{"compound": "hexagonal BN", "system": "C_B-v_B, at the measured lattice, charge 0, spin 1, about Cs symmetry, nucleus: B with 3 N at 1.39 to 1.47 Å, 3.95 Å from the atom with the most spin", "method": "HSE06", "remark": "not fully relaxed; in a test radical the isotropic part was over 25% off the all-electron value", "A(¹¹B) principal value (smallest in magnitude) [MHz]": 0.21, "¹¹B principal hyperfine component A_2 (intermediate in magnitude) [MHz]": -8.43, "principal ¹¹B hyperfine coupling constant with the largest absolute value [MHz]": -11.1, "core spin-polarisation contribution to the ¹¹B Fermi contact term [MHz]": 0.72}